{"compound": "gas-phase reaction BiH2(NiPr2) → BiH + HNiPr2", "method": "ωB97M(2)//PBE0-D3(BJ)", "remark": "not checked against measurements; spin-orbit coupling is treated only roughly", "reaction enthalpy at 298 K [kJ/mol]": -28.5}
{"compound": "gas-phase reaction Ga(OtBu)3 + H2O → Ga(OH)(OtBu)2 + tBuOH", "method": "r2SCAN-D4//PBE0-D3(BJ)", "remark": "not checked against measurements", "reaction enthalpy at 298 K [kJ/mol]": 4.7}